{"compound": "Co2FeMnSi6", "space_group": "Immm", "method": "DFT-r2SCAN", "formation energy [eV per atom]": -0.3}
{"compound": "Mg5PbAg12Ge6Se24", "space_group": "P1", "method": "HSEsol", "formation energy [eV per atom]": -0.5}
{"compound": "AlKTe2", "space_group": "I-42d", "method": "DFT-r2SCAN", "formation energy [eV per atom]": -0.9}
{"compound": "NiAgF6", "space_group": "P-1", "method": "r2SCAN+U+rVV10", "formation energy [eV per atom]": -1.5}
{"compound": "V12AuAg11F72", "space_group": "P2/m", "method": "DFT-r2SCAN", "formation energy [eV per atom]": -2.5}
{"compound": "In8SbAs7", "space_group": "F-43m", "method": "HSE06+D3", "formation energy [eV per atom]": -0.3}
{"compound": "OsCo2Ta3N", "space_group": "Fd-3m", "method": "DFT-r2SCAN", "formation energy [eV per atom]": -0.6}
{"compound": "(NH4)3KSn4F12", "space_group": "R3", "method": "DFT-r2SCAN", "formation energy [eV per atom]": -1.6}
{"compound": "RuBi2", "space_group": "Pnnm", "method": "r2SCAN+rVV10", "formation energy [eV per atom]": 0.1}
{"compound": "In2AsP", "space_group": "I-42d", "method": "DFT-r2SCAN", "formation energy [eV per atom]": -0.4}
{"compound": "MgScZr3CN4", "space_group": "Imm2", "method": "DFT-r2SCAN", "formation energy [eV per atom]": -1.7}
{"compound": "TcTaC2", "space_group": "Imm2", "method": "DFT-r2SCAN", "formation energy [eV per atom]": -0.3}
{"compound": "Zr2N2Po", "space_group": "C2/c", "method": "DFT-r2SCAN", "formation energy [eV per atom]": -1.5}
{"compound": "CuGdO3", "space_group": "R-3c", "method": "r2SCAN+U+rVV10", "formation energy [eV per atom]": -2.2}
{"compound": "PbSr7O8", "space_group": "Fm-3m", "method": "DFT-r2SCAN", "formation energy [eV per atom]": -2.7}
{"compound": "Nb2Si2AsP", "space_group": "Pmma", "method": "DFT-r2SCAN", "formation energy [eV per atom]": -0.7}
{"compound": "Ni3Be2", "space_group": "P4/mmm", "method": "DFT-r2SCAN", "formation energy [eV per atom]": -0.4}
{"compound": "ScP5O14", "space_group": "Pnma", "method": "DFT-r2SCAN", "formation energy [eV per atom]": -2.5}
{"compound": "Nb7V8O28(PO4)", "space_group": "P1", "method": "r2SCAN+U", "formation energy [eV per atom]": -2.7}
{"compound": "GaCu2Hf3", "space_group": "Fd-3m", "method": "DFT-r2SCAN", "formation energy [eV per atom]": -0.3}
{"compound": "hcp Fe", "space_group": "P63/mmc", "method": "DFT-r2SCAN", "formation energy [eV per atom]": 0.2}
{"compound": "Cu2MoO6", "space_group": "P42/mnm", "system": "no spin", "method": "r2SCAN+U", "formation energy [eV per atom]": -1.1}
{"compound": "H3P7O9", "space_group": "P1", "system": "ISPIN = 1", "method": "DFT-r2SCAN", "formation energy [eV per atom]": -1.4}
{"compound": "Mo2Te3Se", "space_group": "P63/mmc", "method": "r2SCAN+rVV10", "formation energy [eV per atom]": -0.4}